Calculated properties

Compound; Space group; Theory; Result
Cs3InV2O8; P-3m1; r²SCAN; cell volume per atom 18 Å^3/atom
BiICl2 (111) surface; C2/m, #12; optB86b-vdW; specific surface energy 0.2 J/m²